According to ωB97M-V/SMD//B3LYP-D4 with no outer waters, the monocation [Cd(C2H3O2)(H2O)6]⁺ in water solution (pentagonal bipyramidal, singlet, ligand bound by 1 carboxyl O; ligand, in any protonation state: acetate) has a Cd–O(carboxy) WBI of 0.15, a Cd–O_w Wiberg bond index (min) of 0.07 and a maximum cadmium–water bond order (Wiberg) of 0.11.